First-principles data

F-43m CdS(110) on Amm2 KNbO3(010) by r2SCAN+rVV10 with HSE06 band edges -> ΔEv (CdS relative to KNbO3) 1.43 eV, ΔEc (CdS relative to KNbO3) 0.250 eV
NbPt on amorphous ZrO2 by DFT-r2SCAN (remark: a learned potential made the glass; this method failed a lab check: effective work function on HfO₂) -> effective work function 4.14 eV
β-Ga2O3/β-AlGaO3 on β-Ga2O3(010) by a dielectric-dependent hybrid with spin–orbit coupling (remark: this method failed a lab check: barrier for holes) -> ΔEv (β-Ga2O3 relative to β-AlGaO3) 0.0169 eV
B1 MgO(100)/trigonal La2O2Se(0001) stack by r2SCAN+rVV10 -> ideal work of separation (W_sep) 0.633 J/m^2, shortest interatomic distance across the interface 2.19 Å, interface dipole potential step ΔV 0.0630 eV
trigonal MgCl2(0001)/orthorhombic ThS2(100) interface, fit 2 by r2SCAN+rVV10 with HSE06 band edges -> ΔEv (MgCl2 relative to ThS2) -2.05 eV, ΔEc (MgCl2 relative to ThS2) 3.31 eV
Cmcm Pd3Te2(010) on P-3m1 MgI2(01-11) by r2SCAN+rVV10 with HSE06 band edges (remark: this method failed a lab check: a barrier's change between two metals on one substrate) -> electron injection barrier 2.17 eV, hole injection barrier 1.97 eV
cubic NaBr(100)/tetragonal CdSnAs2(110) stack, fit 3 by r2SCAN+rVV10 -> ideal work of separation (W_sep) 0.292 J/m^2, shortest interatomic distance across the interface 2.89 Å, interface dipole potential step ΔV -0.617 eV
tetragonal ZnSiAs2(110)/orthorhombic BaSiN2(010) interface by r2SCAN+rVV10 with HSE06 band edges -> ΔEv (ZnSiAs2 relative to BaSiN2) -0.0942 eV, ΔEc (ZnSiAs2 relative to BaSiN2) -2.54 eV
B1 KF(100)/chalcopyrite CaGeN2(001) stack by r2SCAN+rVV10 -> ideal work of separation (W_sep) 0.786 J/m^2, shortest interatomic distance across the interface 2.28 Å, interface dipole potential step ΔV -1.88 eV
orthorhombic SrHfO3(010)/orthorhombic SrZrO3(010) interface by r2SCAN+rVV10 with HSE06 band edges -> ΔEv (SrHfO3 relative to SrZrO3) 0.0993 eV, ΔEc (SrHfO3 relative to SrZrO3) 0.538 eV
antifluorite Na2O(111)/rhombohedral MgCN2(01-12) stack by r2SCAN+rVV10 -> ideal work of separation (W_sep) 0.465 J/m^2, shortest interatomic distance across the interface 2.00 Å, interface dipole potential step ΔV -1.80 eV
cubic KBr(100)/cubic SiC2N4(100) interface by r2SCAN+rVV10 with HSE06 band edges -> ΔEv (KBr relative to SiC2N4) -0.231 eV, ΔEc (KBr relative to SiC2N4) -0.278 eV
orthorhombic YSi(111)/CuAu-I-type MnPt(110) stack by r2SCAN+rVV10 -> ideal work of separation (W_sep) 2.96 J/m^2, shortest interatomic distance across the interface 2.42 Å, CPD -0.946 eV
hexagonal TaS2(0001)/orthorhombic CaAg(001) stack by r2SCAN+rVV10 -> ideal work of separation (W_sep) 2.07 J/m^2, shortest interatomic distance across the interface 2.62 Å, CPD 2.91 eV
cubic NaBr(110)/high-temperature BaSiO3(001) interface by r2SCAN+rVV10 with HSE06 band edges -> ΔEv (NaBr relative to BaSiO3) 0.427 eV, ΔEc (NaBr relative to BaSiO3) -0.696 eV
single-layer PtTe2 on a Tl(0001) electrode by r2SCAN+rVV10 with HSE06 band edges (remark: this method failed a lab check: a barrier's change between two contacts, against spectra) -> electron injection barrier 0.545 eV, hole injection barrier 0.107 eV
hexagonal BaAgSb(0001)/cubic InP(111)B interface by r2SCAN+rVV10 with HSE06 band edges -> ΔEv (BaAgSb relative to InP) 1.09 eV, ΔEc (BaAgSb relative to InP) 0.0648 eV
trigonal MgI2(0001)/rhombohedral RbSmSe2(0001) interface by r2SCAN+rVV10 with HSE06 band edges (remark: 4f levels left out) -> ΔEv (MgI2 relative to RbSmSe2) -3.96 eV, ΔEc (MgI2 relative to RbSmSe2) -2.33 eV
R3m GeTe(11-20) on Pa-3 MgTe2(100) by r2SCAN+rVV10 with HSE06 band edges -> ΔEv (GeTe relative to MgTe2) 0.699 eV, ΔEc (GeTe relative to MgTe2) -0.338 eV
rock-salt HfN (space group Fm-3m), (100) surface by DFT-r2SCAN -> work function φ 2.11 eV [expt.: HfN (Fm-3m): work function 3.7 eV]
orthorhombic YF3(010)/monoclinic ZrS3(001) interface by r2SCAN+rVV10 with HSE06 band edges -> ΔEv (YF3 relative to ZrS3) -3.92 eV, ΔEc (YF3 relative to ZrS3) 4.43 eV
α-Al(111)/rhombohedral Ti2O3(0001) stack, fit 3 by r2SCAN+rVV10 -> shortest interatomic distance across the interface 2.86 Å
Tl2Sc6O (space group Fm-3m, No. 225), (311) surface by DFT-r2SCAN -> γ_surf 1.33 J/m^2
cubic SrF2(110)/orthorhombic Pb2OClF(001) interface by r2SCAN+rVV10 with HSE06 band edges -> ΔEv (SrF2 relative to Pb2OClF) -2.05 eV, ΔEc (SrF2 relative to Pb2OClF) 3.68 eV